DFT results

compound; symmetry; case; theory; net spin moment of the cell [μB]; largest spin moment on one atom [μB]
Hf2TiGeO8; P2; neutral Ti interstitial, 36-atom cell; r²SCAN; 2; 0.707